{"compound": "triclinic Sr(AsF6)F", "space_group": "P-1", "method": "r2SCAN meta-GGA", "quadrupole coupling size (As) [MHz]": 27.4, "highest NQR line (As) [MHz]": 13.7}
{"compound": "rhombohedral Sr7CaMnTi7O24", "space_group": "R3m", "method": "r2SCAN+U", "quadrupole coupling size (Mn) [MHz]": 0.825, "highest NQR line (Mn) [MHz]": 0.248}
{"compound": "orthorhombic Sc2CoSn2", "space_group": "Ibam", "method": "r2SCAN meta-GGA", "quadrupole coupling size (Co) [MHz]": 26.0, "highest NQR line (Co) [MHz]": 5.55, "field gradient Vzz (Sn) [×10²¹ V/m²]": -12.5, "field gradient's asymmetry (Sn)": 0.58}
{"compound": "rhombohedral Ba2PdCuAl6", "space_group": "R-3m", "method": "r2SCAN meta-GGA", "quadrupole coupling size (Pd) [MHz]": 2.89, "highest NQR line (Pd) [MHz]": 0.867, "field gradient Vzz (Cu) [×10²¹ V/m²]": 0.98, "field gradient's asymmetry (Cu)": 0.00, "quadrupole coupling size (Cu) [MHz]": 5.20, "highest NQR line (Cu) [MHz]": 2.60}
{"compound": "Hf2InAl", "space_group": "P4/mmm", "method": "r2SCAN meta-GGA", "quadrupole coupling size (In) [MHz]": 259, "highest NQR line (In) [MHz]": 43.2, "field gradient Vzz (Al) [×10²¹ V/m²]": -2.79, "field gradient's asymmetry (Al)": 0.00, "quadrupole coupling size (Al) [MHz]": 9.88, "highest NQR line (Al) [MHz]": 2.97}
{"compound": "LaMgIn2Al", "space_group": "I-4m2", "method": "r2SCAN meta-GGA", "quadrupole coupling size (Mg) [MHz]": 4.99, "highest NQR line (Mg) [MHz]": 1.50, "field gradient Vzz (In) [×10²¹ V/m²]": -5.42, "field gradient's asymmetry (In)": 0.47, "quadrupole coupling size (In) [MHz]": 101, "highest NQR line (In) [MHz]": 16.6}
{"compound": "monoclinic BaMgBe2F8", "space_group": "C2/m", "method": "r2SCAN meta-GGA", "quadrupole coupling size (Mg) [MHz]": 6.52, "highest NQR line (Mg) [MHz]": 1.91, "field gradient Vzz (Be) [×10²¹ V/m²]": -0.156, "field gradient's asymmetry (Be)": 0.12, "quadrupole coupling size (Be) [MHz]": 0.200, "highest NQR line (Be) [MHz]": 0.100}
{"compound": "monoclinic Co2GaGe2", "space_group": "C2/c", "method": "r2SCAN meta-GGA", "quadrupole coupling size (Ge) [MHz]": 71.7, "highest NQR line (Ge) [MHz]": 11.9}